Calculated properties

According to r2SCAN+SOC, Y3SnN in Pm-3m (remark: doubtful) has a DOS within ~0.2 eV of E<sub>F</sub> of 0.547 states/eV per atom. According to hybrid DFT (HSE06), Ge<sub>3</sub>S<sub>5</sub>Te in P3m1 (fixed Hf<sub>3</sub>S<sub>5</sub>Te cell) has a DOS within ~0.2 eV of E<sub>F</sub> of 0.164 states/eV per atom.